Computed values

1. tetragonal Hf-Au compound Hf5Au (space group P4/mmm, tetragonal): DFT (PBEsol) density of states within about 0.2 eV of the Fermi energy 1.021 states/eV per atom, GH 54.50 GPa, aggregate Young's modulus Y (VRH) 142.1 GPa, second-order elastic constant C11 199.4 GPa, second-order elastic constant C12 59.82 GPa, second-order elastic constant C13 100.8 GPa